[r²SCAN] trigonal LISe [P3̄m1]: magnetization M = 0.00 μB/atom
[r²SCAN] cubic Al1 Os1 Pd1 Sc1 [F4̄3m]: magnetization M = 0.00 μB/atom
[r²SCAN+rVV10] monoclinic Se2 Te1 [C2/m]: magnetization M = 0.00 μB/atom
[r²SCAN+U] triclinic Cr1 F7 Ru1 [P1̄]: magnetization M = 0.00 μB/atom
[r²SCAN+rVV10] K3Au3P2 [R-3m]: magnetization M = 0.00 μB/atom
[r²SCAN] monoclinic Fe3 Na2 O8 [C2/m]: magnetization M = 0.15 μB/atom
[r²SCAN] CaLu3ON3 [P4/mmm]: magnetization M = 0.00 μB/atom
[r²SCAN+rVV10] tetragonal Li1 Mg1 P1 S4 [I4̄]: magnetization M = 0.00 μB/atom
[r²SCAN+rVV10] triclinic Cr1 F8 Ru1 [P1̄]: magnetization M = 0.00 μB/atom
[r²SCAN+rVV10] monoclinic K3 Se8 Sr2 Y3 [Pm]: magnetization M = 0.00 μB/atom
[r²SCAN+U] triclinic I1 Li2 O7 V1 [P1]: magnetization M = 0.00 μB/atom
[r²SCAN+rVV10] trigonal As2 Ge2 Te5 [P3̄m1]: magnetization M = 0.00 μB/atom
[r²SCAN] tetragonal Au1 Cs3 Sn4 [P4̄m2]: magnetization M = 0.00 μB/atom
[r²SCAN] tetragonal Ga2 Ge4 Mo1 Tc2 [I4mm]: magnetization M = 0.00 μB/atom
[r²SCAN] tetragonal Hf1 N2 U1 [I4₁/amd] (remark: the magnetic order is undecided): magnetization M = 0.44 μB/atom
[GGA-PBE] tetragonal H4 Li2 Pd1 [I4/mmm]: magnetization M = 0.00 μB/atom